We ran r2SCAN on Y5Ge4 in Cmce, #64 and found that its Drude plasma frequency is 2.2 eV, its root mean square electron velocity on the Fermi surface is 0.34 ×10⁶ m/s, its sum of the spin-up and spin-down DOS at the Fermi energy is 0.40 per eV per atom, its electron-phonon interaction constant λel-ph is 0.52, its transport EPC parameter is 0.50 and its phonon energy at which the cumulative transport electron-phonon coupling reaches half its total is 14 meV.
When CaPtSi in P2_13, #198 is calculated with PBEsol+SOC, the Drude plasma frequency is 2.7 eV, the root mean square electron velocity on the Fermi surface is 0.55 ×10⁶ m/s, the sum of the spin-up and spin-down DOS at the Fermi energy is 0.19 per eV per atom, the electron-phonon interaction constant λel-ph is 0.22, the transport EPC parameter is 0.21 and the phonon energy at which the cumulative transport electron-phonon coupling reaches half its total is 12 meV.
We ran r2SCAN on Ca2NiSi3 in Fmmm and found that its Drude plasma frequency is 3.4 eV, its root mean square electron velocity on the Fermi surface is 0.48 ×10⁶ m/s, its sum of the spin-up and spin-down DOS at the Fermi energy is 0.38 per eV per atom, its electron-phonon interaction constant λel-ph is 0.28, its transport EPC parameter is 0.29 and its phonon energy at which the cumulative transport electron-phonon coupling reaches half its total is 26 meV.
When DyNiIn2 in Cmcm, #63 is calculated with r2SCAN, the Drude plasma frequency in the a direction is 4.4 eV, the plasma energy ħω_p in the b direction is 3.6 eV and the c-axis plasma frequency is 3.1 eV.
When RhIrAl2 in Fm-3m, #225 is calculated with PBEsol+SOC, the Drude plasma frequency is 4.4 eV, the root mean square electron velocity on the Fermi surface is 0.51 ×10⁶ m/s, the sum of the spin-up and spin-down DOS at the Fermi energy is 0.38 per eV per atom, the electron-phonon interaction constant λel-ph is 0.19, the transport EPC parameter is 0.15 and the phonon energy at which the cumulative transport electron-phonon coupling reaches half its total is 19 meV.
When Hf2AlN MAX phase in P6_3/mmc, #194 is calculated with PBEsol+SOC, the Drude plasma frequency is 4.1 eV, the root mean square electron velocity on the Fermi surface is 0.54 ×10⁶ m/s, the sum of the spin-up and spin-down DOS at the Fermi energy is 0.34 per eV per atom, the electron-phonon interaction constant λel-ph is 0.30, the transport EPC parameter is 0.31 and the phonon energy at which the cumulative transport electron-phonon coupling reaches half its total is 21 meV.
When Heusler ScPd2Sn in Fm-3m, #225 is calculated with PBEsol+SOC, the Drude plasma frequency is 4.3 eV, the root mean square electron velocity on the Fermi surface is 0.53 ×10⁶ m/s, the ω_log is 7.2 meV, the Allen–Dynes root-mean-square phonon frequency ω2 is 9.7 meV, the Eliashberg function moment 2∫ω α²F(ω) dω is 71 meV² and the phonon energy at 50% of the integrated e-ph coupling strength λ is 7.2 meV.
When Y3Mg3RhCuZn in P-6 is calculated with r2SCAN, the Drude plasma frequency is 3.6 eV, the root mean square electron velocity on the Fermi surface is 0.38 ×10⁶ m/s, the sum of the spin-up and spin-down DOS at the Fermi energy is 0.76 per eV per atom, the electron-phonon interaction constant λel-ph is 0.45, the transport EPC parameter is 0.48 and the phonon energy at which the cumulative transport electron-phonon coupling reaches half its total is 13 meV.